Computed values

Q: What does r²SCAN+U give for Li3FeF6 (Pna21)?
A: The r.m.s. amplitude of vibration of lithium parallel to the a axis at 298 K is 0.125 angstrom, the √⟨u_b²⟩ of Li at 298 K is 0.133 angstrom, the 298 K rms displacement ⟨u_c²⟩^(1/2) of lithium atoms is 0.124 angstrom, the r.m.s. amplitude of vibration of iron parallel to the a axis at 298 K is 0.093 angstrom, the √⟨u_b²⟩ of Fe at 298 K is 0.080 angstrom and the 298 K rms displacement ⟨u_c²⟩^(1/2) of iron atoms is 0.077 angstrom.